DFT results

tetragonal NbRu, ε = +1% along [110], all other strain components zero; SevenNet-0 (machine-learned potential) (remark: without LO-TO splitting); highest zone-center phonon 36 cm-1
CoNi6Pt in P4/mmm, #123; MACE-MPA-0 (machine-learned potential) (remark: without LO-TO splitting); highest zone-center phonon 254 cm-1
S2Ta, free-standing 2D crystal, under an in-plane biaxial strain of -1.6%; DFT (PBE) (remark: without LO-TO splitting); highest zone-center phonon 390 cm-1
IrCu2 in P-3m1; PET-OMAD-S (machine-learned potential) (remark: without LO-TO splitting); highest zone-center phonon 245 cm-1
I2SSb2Se in Pmn2_1, #31; MACE-MPA-0+D3(BJ) (machine-learned potential) (remark: without LO-TO splitting); highest zone-center phonon 289 cm-1
ordered AlTe0.25Se0.5S0.25 in P3m1, #156; MACE-MPA-0+D3(BJ) (machine-learned potential) (remark: without LO-TO splitting); highest zone-center phonon 417 cm-1
Al3Ga2InN6 in P3m1, #156, under biaxial strain of -1.6% in the (10-10) plane; DFT (PBE) (remark: without LO-TO splitting); highest zone-center phonon 820 cm-1
In2AlAs3 in I-4m2, -2.4% biaxial strain in the (110) plane; PET-OMat-S (machine-learned potential) (remark: without LO-TO splitting); highest zone-center phonon 336 cm-1
CoCu3 in C2/m; EAM (force field) (remark: without LO-TO splitting); highest zone-center phonon 290 cm-1
Ga3AlP4 in Amm2, +1.5% biaxial strain in the (001) plane, other dimensions held; DFT (PBEsol) (remark: without LO-TO splitting); highest zone-center phonon 422 cm-1
FeMnPdPt in Pmmm, #47; PET-OMat-S (machine-learned potential) (remark: not the ground state; without LO-TO splitting); highest zone-center phonon 231 cm-1
L10 NiPd; EAM (force field) (remark: without LO-TO splitting); highest zone-center phonon 254 cm-1